Simulation summary

Within r²SCAN, diffusion of N along the fcc Rh Σ5 (210)[001] symmetric tilt GB (remark: this method missed its lab check) is found to have a segregation energy from its most stable site in bulk Rh (negative if bound) of -1.18 eV.